Br-doped wurtzite CdSe (P6₃mc) with 6.25% of the Se sites replaced by Br (1.1×10²¹ cm⁻³) (ordered doping with neutral centers, lattice parameters constrained to undoped r2SCAN+rVV10 values, excluding spin-orbit coupling) was studied in r2SCAN (remark: the same calculation in HSE06 missed its lab check), where its Fermi energy E_F above the valence-band maximum (VBM) equals 2.512 eV, its optical band gap widening equals 1.450 eV, its electron effective mass from the plasma frequency equals 0.476 mₑ and its ħω_p equals 1.78 eV.
bulk AlAs (F-43m) in which S substitutes for 6.25% of the As (N_S = 1.4×10²¹ cm⁻³) (regularly spaced neutral dopants, constrained to the pristine r2SCAN cell, no SO coupling) was studied in HSE06 on r²SCAN geometries (remark: this method missed its lab check), where its Fermi energy E_F above the valence-band maximum (VBM) equals 2.590 eV, its electron effective mass from the plasma frequency equals 0.418 mₑ and its ħω_p equals 2.12 eV.